Calculated properties

thermal ALD of NiSi on Ni/Si-terminated NiSi(010) (axes b < a < c) from Ni(tmeda)Cl2, then Si2H6, doses: 10 Pa for 2 s then 100 Pa for 10 s, with 5 s purges, tmeda: tetramethylethylenediamine; a mean-field microkinetic model on r2SCAN+rVV10//rev-vdW-DF2 (worse than guessing on published processes) (remark: this model missed its lab check; growth from the precursor alone may be false; the model has no sink for the precursor's carbon, so any that stays limits growth; some by-products' volatility is assumed; the precursor may be bound too weakly, as this method favours another spin; saturation is unsure, as dense layers rebuild the surface; self-limited growth, off the film's composition; the amount may depend on the film's assumed reach); net Ni atom uptake per ALD cycle at 300 °C 8.7 atoms/nm²; net Si atom uptake per ALD cycle at 300 °C 18 atoms/nm²; net Ni atom uptake per ALD cycle at 400 °C 18 atoms/nm²; net Si atom uptake per ALD cycle at 400 °C 36 atoms/nm²
tungsten carbide [#187], interstitial F (F<sub>i</sub>), most stable site, F next to 3 W and 6 C, F taken from HF with release of H2; r2SCAN+rVV10 on rescaled r2SCAN geometries (remark: not checked against measurements); solution energy without ZPE correction 5.03 eV; zero-point-corrected dissolution energy (zero-point term from r²SCAN) 5.04 eV
bare (100) face of Si with tilted dimers in p(2×2) periodicity, one impact of a neutral 25 eV Cl atom, incident along the normal, aimed at a point 0.1 Å from the highest Si atom, on a line that passes 0.10 Å from Si at the top and 1.82 Å from Si 1.4 Å below the top, slab at 0 K; r2SCAN+rVV10 on r2SCAN geometries (remark: not checked against measurements; the slab is thin for this impact; not converged with the k-mesh; one trajectory, not a mean); irreversible energy change: relaxed slab with the Cl and all ejecta at rest, over the untouched slab and the free projectile 4.53 eV
InGaZnO<sub>4</sub> (amorphous, OH coverage 6.9 nm⁻²), reaction O-H* + In(NMe2)3 → O-In(NMe2)2* + HNMe2 (first ligand exchange), 1.16 nm² cell; HSE06-D3(BJ)//r2SCAN+rVV10 (remark: r2SCAN+rVV10 missed its lab check on barriers; a barrierless path may exist; a higher saddle may lie on the way; a lower path may exist; one patch of a glass that a learned potential made); intrinsic activation energy (adsorbed state to transition state) 0.68 eV; transition state energy E<sub>TS</sub> referenced to the non-interacting reactants -2.48 eV; reverse activation energy relative to the adsorbed products 0.07 eV
monoclinic HfO2 [P21/c], Al on Hf's site next to W on Hf's site, charge -1, spin 1, about C1 symmetry, nucleus: O with 1 W at 2.14 Å and 3 Hf at 2.15 to 2.26 Å, 2.14 Å from the atom with the most spin; hybrid DFT (HSE06); ¹⁷O A<sub>iso</sub> 0.65 MHz; electron–nuclear dipolar coupling constant T for ¹⁷O (A∥ = A<sub>iso</sub> + 2T) 2.30 MHz; e²qQ/h for ¹⁷O -1.95 MHz; nuclear quadrupole coupling asymmetry η 0.17; net unpaired spin inside the atomic Voronoi polyhedron 0.066 electrons; l = 1 component of the spin population in the atom's PAW sphere 0.017 electrons
fluorinated α-Al2O3(0001), with 15.3 bridging F per nm², then modified (O replaced by 2 F: 1.5 per nm²), recoil ejection of AlF2 from the surface, kick along the outward normal to the group AlF2 as a whole, which has 3 Al-F bonds to the surface and whose Al lies 1.10 Å below the highest atom, 1.37 nm² cell at 0 K, one trajectory after a recoil of 11.42 eV; r2SCAN molecular dynamics; maximum restoring force on AlF<sub>2</sub> 4.51 eV/Å; outward normal displacement Δz of AlF<sub>2</sub> at the force maximum 0.860 Å; off-normal angle of the AlF<sub>2</sub> trajectory as it gets clear of the surface 8 °; in-plane translational energy of AlF<sub>2</sub> on leaving the surface 0.04 eV; rotational and vibrational kinetic energy of AlF<sub>2</sub> on leaving the surface 0.26 eV; slab kinetic energy at the moment of AlF<sub>2</sub> escape 0.39 eV
thermal ALD of NiAl on Al-terminated NiAl(100) from Ni(EtCp)2, then AlCl3, then H2, doses: 10 Pa for 2 s then 100 Pa for 10 s then 100 Pa for 10 s, with 5 s purges; a mean-field microkinetic model on RPBE//rev-vdW-DF2 (worse than guessing on published processes) (remark: this model missed its lab check; the model has no sink for the precursor's carbon, so any that stays limits growth; no growth of NiAl; that may be false, as this functional puts deposition too far uphill); net Al atom uptake per ALD cycle at 100 °C 0.00 atoms/nm²; net Ni atom uptake per ALD cycle at 100 °C 0.00 atoms/nm²; net Al atom uptake per ALD cycle at 200 °C 0.00 atoms/nm²; net Ni atom uptake per ALD cycle at 200 °C 0.00 atoms/nm²
amorphous ternary oxide containing gallium and zinc in a mole ratio of 1 to 2, Zn atom (neighbours O at 1.88, 1.95, 2.01 and 2.01 Å; nearest metal Zn at 2.89 Å; 2.44 Å from the defect) at interstitial H (charge +1; as a hydroxyl; nearest metals Zn at 2.4 Å, Zn at 2.4 Å, Zn at 2.4 Å, Ga at 2.6 Å and Zn at 2.8 Å); DFT (r2SCAN) (remark: not checked against measurements; a learned potential made the glass; includes a lasting rearrangement of the glass; without the cell's charged background, about 0.2 eV higher per unit of positive charge; with the core hole its sign may differ); Zn 1s binding energy shift in the initial-state approximation, relative to the Zn mean in the pristine film -0.40 eV; ΔE<sub>B</sub>(Zn 1s, initial state) with respect to the same site in the defect-free cell -0.31 eV
an O vacancy near the interface of monoclinic HfO2(001) on amorphous SiO2, 1.5 Å into the monoclinic HfO2 from interface 1; TASK (remark: one site in one model; shallow levels aren't counted; the defect moves or rebonds away from this site; its rebonding leaves an atom further out short of a bond); q<sub>stable</sub> (E<sub>F</sub> at CBM of m-HfO<sub>2</sub>) -2 e
amorphous ternary oxide containing indium and zinc in a mole ratio of 1 to 1, O atom (bonded to 2 In and 2 Zn at 1.94 to 2.21 Å), defect-free, quenched sample 6; LAK on r2SCAN geometries (remark: such values missed their lab check; a learned potential made the glass); ¹⁷O C_Q -1.41 MHz
bare Ta(110), ordered monolayer of the phosphonic acid C6H7O3P (R-PO(OH)2 → RPO3* + H2, R = phenyl), 4.35 molecules per nm², 2 per cell; rev-vdW-DF2 (remark: this kind of calculation missed its lab check; such tilts were far too large); average inclination of the tails to the substrate normal 4.5 °
gaseous SnH2(NH2), name: amidodihydridotin; G0W0@ωB97X-D3(BJ)//ωB97X-D3(BJ) (remark: not checked against measurements); binding energy of occupied level 1, counted from the highest, with levels of like energy grouped 7.9 eV; binding energy of occupied level 2, counted from the highest, with levels of like energy grouped 9.8 eV; binding energy of occupied level 3, counted from the highest, with levels of like energy grouped 10.7 eV; binding energy of occupied level 4, counted from the highest, with levels of like energy grouped 11.4 eV; binding energy of occupied level 5, counted from the highest, with levels of like energy grouped 11.8 eV; binding energy of occupied level 6, counted from the highest, with levels of like energy grouped 12.4 eV
Ge(111), with one H on each top Ge atom, etch step (*Ge)2GeCl2 + HCl(g) → (*Ge)GeCl3 + *GeH (HCl breaking the Ge-Ge back bond; once the site has reacted with 1 HCl), 1.25 nm² cell; rev-vdW-DF2//r2SCAN+rVV10 (remark: not checked against measurements); adsorption energy E<sub>ads</sub> before reaction (negative = exothermic) -0.26 eV; product energy relative to the separated reactants -0.01 eV
Ni(CH2CHCH2)Cp adsorbed on Ni-terminated δ-Ni2Si(100) (axes b < a < c) precovered with 1.9 CH2CHCH2 per nm², 1.05 nm² cell; optB88-vdW//rev-vdW-DF2 (remark: the same calculation in rev-vdW-DF2 missed its lab check on clean surfaces; it binds differently on the clean surface); ΔΔE_ads vs. clean surface (positive = weaker binding) 1.14 eV
clean gold (111) surface, ordered monolayer of the phosphonic acid C6H2F5O3P (R-PO(OH)2 → RPO3H* + ½ H2, R = pentafluorophenyl); optB88-vdW on rev-vdW-DF2 geometries (remark: this kind of calculation missed its lab check; without the herringbone reconstruction); most stable coverage by energy per molecule (among 2.75, 3.43 and 3.92) 3.92 molecules/nm²
rutile tin dioxide [#136], Cr atom occupying a Sn lattice site (CrSn), charge -1, spin 3/2, about D2h symmetry, nucleus: Cr with 6 O at 2.02 to 2.03 Å, part of the defect and with the most spin; hybrid DFT (HSE06) (remark: transition-metal guests' couplings missed their lab check; the orbital term is left out, and may be large); ⁵³Cr principal hyperfine coupling constant (smallest in magnitude) 29.5 MHz; middle ⁵³Cr hyperfine tensor eigenvalue (ordered by absolute value) 30.9 MHz; strongest principal component of the chromium-53 hyperfine interaction 33.3 MHz; core-polarization correction to the Fermi-contact hyperfine coupling of chromium-53 55.9 MHz
amorphous In-Ga-Zn oxide (In:Ga:Zn = 1:2:1), O atom (bonded to 1 In and 2 Ga at 1.85 to 2.20 Å), defect-free, quenched sample 8; r2SCAN with semicore states (remark: such values missed their lab check; a learned potential made the glass); ¹⁷O C_Q 6.03 MHz
aluminum nitride, Os atom occupying an Al lattice site (OsAl), charge +2, spin 1/2, about Cs symmetry, nucleus: N with 1 Os at 1.88 Å and 3 Al at 1.95 to 1.98 Å, 1.88 Å from the atom with the most spin, mean of 2 alike; DD-PBE0 on HSE06 geometries; isotropic ¹⁴N hfcc 0.17 MHz; ¹⁴N anisotropic hyperfine constant b (A∥ = a + 2b) 5.20 MHz; C<sub>Q</sub>(¹⁴N) 1.48 MHz; net unpaired spin inside the atomic Voronoi polyhedron 0.086 electrons
HCl attack on a Sn(OH)-OSnOH cluster representing SnO with Sn–O bond rupture in aqueous medium, 3 further explicit waters, etchant at 1 mol/L, its parts already together, a path on which the metal first binds the new group; ωB97M-V/SMD//B3LYP-D4 (remark: this method missed its lab check; rough, as its top isn't a saddle; the metal has fewer neighbors than in many solids, so may react far more easily than its film; the metal may hold too few waters; ωB97M-V's barriers on metals are below measured ones; forms with a further bridge, which can be much lower, were left out); maximum Gibbs energy rise from the reactants or any minimum to a later transition state at 25 °C 21.6 kJ mol⁻¹; base-10 logarithm of the per-bond Eyring rate in s⁻¹ at 25 °C and a pre-associated etchant concentration of 1 mol L⁻¹ 9.0
SiO<sub>2</sub> (amorphous, 4.1 surface OH per nm²), C atom (in C2H5OSb; bonded to 3 H and C) of the adsorbed product of the step O-H* + O-Sb(OEt)2* → (O)2Sb(OEt)* + EtOH (earlier: Sb(OEt)3 binds at O-H and loses OEt as EtOH), coverage 0.69 per nm²; r2SCAN ΔSCF on r2SCAN+rVV10 geometries (remark: its lab check passed, but had no case like this; one small patch, and a learned potential made the glass; the surface is metastable, as it has a lower form; the product may have lower forms; less sure, as electrons probably drifted into a level that the hole pulls down); C 1s binding energy (referenced to the vacuum level of the adsorbate-free surface, calibrated to one measured line) 290.23 eV
titanium trialuminide [#139], Sb atom occupying a Ti lattice site (SbTi); RPBE on r2SCAN geometries (remark: not checked against measurements); heat of solution of antimony (references: bulk Sb and bulk Ti) 3.35 eV
clean rhodium (111) surface, ordered monolayer of the phosphonic acid C12H27O3P (R-PO(OH)2 → RPO3* + H2, R = dodecyl), 4.02 molecules per nm², 1 per cell; r2SCAN+rVV10 on rev-vdW-DF2 geometries (remark: this kind of calculation missed its lab check; such changes were mostly too negative); ΔWF upon coating -0.93 eV
cubic Y2O3 [Ia-3], Hf on Y's site next to a vacancy of O, charge 0, spin 1/2, on the Y site with 6 O at a mean 2.28 Å, about C1 symmetry; hybrid DFT (HSE06); total spin population on the Hf atoms 0.06 electrons; total spin population on the O atoms 0.34 electrons; total spin population on the Y atoms 0.60 electrons
ordered Mg<sub>0.75</sub>Cd<sub>0.25</sub>Te [#215], Ta atom occupying a Cd lattice site (TaCd), an ordered alloy; r2SCAN+rVV10 with HSE06 band edges (remark: such peaks were too low in GaN); peak emission energy E<sub>em</sub> for electron capture at charge +2 (if radiative) 1.79 eV